Calculated properties

crystal & system & theory & remark & result \\
\hline
Mo(110) surface with a 1/2 ML (2×1) oxygen overlayer in threefold sites & surface Mo atom (bonded to H, O and 10 Mo, and to C of the adsorbate; 1.0 Å below the adsorbate-free surface's top heavy atom) beside intact adsorbed AlEt3, areal coverage of 0.89 per square nanometer & PBEsol ΔSCF on r²SCAN+rVV10 geometries & its lab check passed, but had no case like this; at best metastable, as a reacted form is lower & Mo 3d5/2 binding energy (referenced to the Fermi level, calibrated to one measured line) 228.10 eV; E$_{B}$(Mo 3d5/2) − E$_{B}$(substrate Mo 3d5/2) 0.20 eV \\
uncovered (111) face of CoSi$_{2}$ with a terminal silicon–cobalt–silicon trilayer & Mo atom (bonded to 6 C, and to Si of the surface) of intact adsorbed Mo(CO)6, areal coverage of 0.91 per square nanometer & r²SCAN ΔSCF on r²SCAN+rVV10 geometries & its lab check passed, but had no case like this; its calibration, in a metal, may not carry over; at best metastable, as a reacted form is lower; less sure for a transition metal in a compound & Mo 3d5/2 binding energy (referenced to the Fermi level, calibrated to one measured line) 228.65 eV \\
clean Ir(111) & Mo atom (in F5Mo; bonded to 5 F, and to Ir of the surface) of the adsorbed product of the step MoF6 → MoF5* + F*, areal coverage of 0.98 per square nanometer & r²SCAN ΔSCF on r²SCAN+rVV10 geometries & its lab check passed, but had no case like this; its calibration, in a metal, may not carry over; the product may have lower forms; less sure for a transition metal in a compound & Mo 3d5/2 binding energy (referenced to the Fermi level, calibrated to one measured line) 230.57 eV \\
β-Si3N4(0001) with 6.0 NH2 and 6.0 NH per nm² & Mo atom (in F5Mo; bonded to 5 F, and to N of the surface) of the adsorbed product of the step N-H* + MoF6 → N-MoF5* + HF, coverage 0.67 per nm² & HSE06 ΔSCF on r²SCAN+rVV10 geometries & its lab check passed, but had no case like this; its calibration, in a metal, may not carry over; the product may have lower forms; less sure, as electrons probably drifted into a level that the hole pulls down; functionals disagree widely; less sure for a transition metal in a compound & Mo 3d5/2 core ionization energy (relative to the vacuum level of the surface with no adsorbate, calibrated using one experimental peak) 237.33 eV \\
clean Ru(0001) & Mo atom (in ClMoO; bonded to O and Cl, and to 2 Ru of the surface) of reacted MoOCl4 (split into ClMoO (on Ru) and 3 × Cl (on Ru)), areal coverage of 0.99 per square nanometer & RPBE ΔSCF on r²SCAN+rVV10 geometries & its lab check passed, but had no case like this; its calibration, in a metal, may not carry over; other products may be lower; less sure for a transition metal in a compound & Mo 3d5/2 binding energy (referenced to the Fermi level, calibrated to one measured line) 228.52 eV \\
amorphous SiO$_{2}$ film with Mo(110) top and bottom electrodes and 1.8 × 10¹⁴ cm⁻² of extra oxygen & mean line of the regular Mo atoms inside the electrode in a stack & LAK ΔSCF on r²SCAN geometries & one small model of the interface; the stack has a lower, rebuilt form & Mo 3d5/2 binding energy relative to the Fermi level, calibrated to one measured line 228.12 eV \\